Calculated properties

MgHg2ZnS4 (P2221); at 0 K, r2SCAN; maximum clamped Pockels coefficient r^S: 9.52 pm/V; maximum n³r (clamped): 154.9 pm/V; clamped n³r/ε in the optimal direction (ε parallel to the applied field): 11.07 pm/V
LiAlTe2 (I-42d); at 0 K, r2SCAN; maximum clamped Pockels coefficient r^S: 2.55 pm/V; clamped n³r along the optimal direction: 33.3 pm/V; highest ratio of constant-strain n³r to relative permittivity along the field: 4.35 pm/V
PbBeGeO4 (Cc); at 0 K, PBEsol; maximum clamped Pockels coefficient r^S: 9.55 pm/V; maximum n³r (clamped): 81.3 pm/V; highest ratio of constant-strain n³r to relative permittivity along the field: 3.67 pm/V
RbTeO2F (Cm); at 0 K, r2SCAN; maximum clamped Pockels coefficient r^S: 9.86 pm/V; clamped n³r along the optimal direction: 55.1 pm/V; highest ratio of constant-strain n³r to relative permittivity along the field: 7.40 pm/V
Sr(OCN)2 (Fdd2); at 0 K, r2SCAN; maximum clamped Pockels coefficient r^S: 1.52 pm/V; clamped n³r along the optimal direction: 6.0 pm/V; highest ratio of constant-strain n³r to relative permittivity along the field: 1.09 pm/V
KCN (Imm2); at 0 K, r2SCAN; maximum clamped Pockels coefficient r^S: 2.37 pm/V; maximum n³r (clamped): 7.0 pm/V; clamped n³r/ε in the optimal direction (ε parallel to the applied field): 1.63 pm/V
LaWN3 (Pna21); at 0 K, r2SCAN; maximum clamped Pockels coefficient r^S: 15.18 pm/V; maximum n³r (clamped): 597.2 pm/V; clamped n³r/ε in the optimal direction (ε parallel to the applied field): 6.80 pm/V
YAl2AsSe6 (Pc); at 0 K, r2SCAN+rVV10; maximum clamped Pockels coefficient r^S: 1.94 pm/V; clamped n³r along the optimal direction: 33.2 pm/V; highest ratio of constant-strain n³r to relative permittivity along the field: 2.53 pm/V